Calculated properties

Within r2SCAN, an O atom (bonded to 2 Ga and 1 Zn; to 1 In, 2 Ga and 1 Zn without the defect; 3.83 Å from the defect) at interstitial H (charge -1; as a hydroxyl; nearest metals Ga at 2.4 Å, Ga at 2.5 Å, Zn at 2.8 Å, Ga at 2.9 Å and Ga at 3.1 Å) in amorphous InGaZnO4 (remark: not checked against measurements; a learned potential made the glass; metals trap two of the electrons, and in HSE06 such forms are almost never as stable as charge +1; without the cell's charged background, about 0.2 eV higher per unit of positive charge; with the core hole its sign may differ) is found to have an initial-state oxygen 1s core-electron binding energy minus its mean value in the film without defects of -0.48 eV and an O 1s binding energy shift in the initial-state approximation, relative to the same atom without the defect of -0.41 eV.